crystal & space group & method & excess enthalpy over a mechanical mixture of F-43m ZnTe and F-43m CdTe [meV per atom] \\
\hline
ordered Zn0.25Cd0.75Te & P-43m & PET-OMAD-S (machine-learned potential) & 6.624 \\